Compound & Symmetry & System & Functional & Remark & Result \\
\hline
TaTiCo6Al4 & Pmm2 & -0.5% biaxial strain in the (001) plane & PBE & - & average volume per atom 12.4 A^3/atom \\
PbSn4Te5 & I4/mmm, tetragonal & biaxial ε∥ = +2%, (100) plane & LDA & - & elastic strain energy 7.510 meV/atom; average in-plane stress (tensile positive) 1.853 GPa \\
Hf3TiAl2C2 & P-3m1, trigonal & ordering with P-3m1 symmetry, 0% of pairs unlike & PBE & - & density of states within about 0.4 eV of the Fermi energy 0.352 states/eV per atom \\
SiC (carborundum) & P6_3/mmc, hexagonal & - & WC & - & density of states within about 0.2 eV of the Fermi energy 0.130 states/eV per atom; total energy with respect to the P63mc structure 732.6 meV/atom \\
CoNiCu & I4mm, tetragonal & - & PBEsol & - & polycrystalline longitudinal elastic wave velocity vl 5.924 km/s; isotropic aggregate VS 3.151 km/s; Debye temperature from elastic wave velocities 475.6 K \\
ErNi4Ag & F-43m, cubic & biaxial ε∥ = -1%, (001) plane & PBEsol & - & maximum local spin moment 2.651 μ_B; average in-plane stress (tensile positive) -2.391 GPa \\
CrNi2B3 & Amm2, orthorhombic & - & SCAN & - & density of states within about 0.4 eV of the Fermi energy 0.470 states/eV per atom \\
Pd4Au3Ag2Sn3 & P-3m1 & +2.4% biaxial strain in the (11-20) plane, other dimensions held & r2SCAN & - & density of states within about 0.4 eV of the Fermi energy 0.394 states/eV per atom; elastic strain energy 13.88 meV/atom; average in-plane stress (tensile positive) 4.972 GPa \\
YScAlN3 & Cmmm, orthorhombic & - & PBEsol & doubtful: the gap is so narrow that the bands may be inverted & electron effective mass 0.16 m_0 \\
CrFeRh2 & I4/mmm, tetragonal & - & PBEsol & doubtful & average volume per atom 12.7 A^3/atom \\
GaBP2 & P3m1 & - & LDA & doubtful: the gap is so narrow that the bands may be inverted & electron effective mass 0.32 m_0 \\
CaHfTa2O8 & P2, monoclinic & - & PBE & - & mean distance d_avg of the 6 nearest atoms from the Ca site 2.333 Å \\
Ta2VC3 & Immm, orthorhombic & biaxial ε∥ = +0.75%, (100) plane & LDA & - & density of states within about 0.2 eV of the Fermi energy 0.421 states/eV per atom; elastic strain energy 2.100 meV/atom; average in-plane stress (tensile positive) 5.176 GPa \\
Ni4ZnAl3 & P4/mmm & - & PET-OMat-S (machine-learned potential) & without LO-TO splitting & highest-frequency Γ mode without LO–TO splitting 357 cm-1 \\
Sc3AlGaN5 & Imm2 & +0.75% biaxial strain in the (010) plane & MACE-MPA-0 (machine-learned potential) & - & elastic strain energy 1.512 meV/atom; average in-plane stress (tensile positive) 3.004 GPa \\
CoCuAl2 & P4/mmm & - & SevenNet-0 (machine-learned potential) & - & bulk modulus B 127 GPa \\
YInZr2N4 & Cmmm, orthorhombic & - & PET-OMat-S (machine-learned potential) & without LO-TO splitting & highest-frequency Γ mode without LO–TO splitting 549 cm-1 \\
Sr2RuSnO6 & P4/mmm, tetragonal & - & MACE-MPA-0 (machine-learned potential) & - & bulk modulus B 152 GPa \\
AgCuS & Pnma & +1.5% uniaxial strain along [010] & WC & - & mh* (harmonic average over directions) 0.713 m_0 \\
PtRu3 & R-3m, rhombohedral & - & PBE & - & density of states within about 0.2 eV of the Fermi energy 1.005 states/eV per atom; mean Fermi speed 5.157 10⁵ m/s \\
HgZnS2 & P3m1, trigonal & - & PBE & - & density ρ 5.841 g/cm³; mean distance to the closest neighbouring atom 2.439 Å; lattice parameter a 4.026 Å; c lattice constant 20.06 Å; mean distance d_avg of the 4 nearest atoms from the S site 2.484 Å \\
Si2GeN4 & P2_1/m, monoclinic & +2% axial strain in the [100] direction & LDA & - & average volume per atom 11.0 A^3/atom \\
Pb2ScNbO6 (PSN) & Amm2, orthorhombic & - & MACE-MPA-0 (machine-learned potential) & - & bulk modulus B 93 GPa \\
Sc2InN3 & Immm, orthorhombic & - & PET-MAD-S 1.6 (machine-learned potential) & - & GH 127.4 GPa; modulus of elasticity (Hill average) 313.8 GPa \\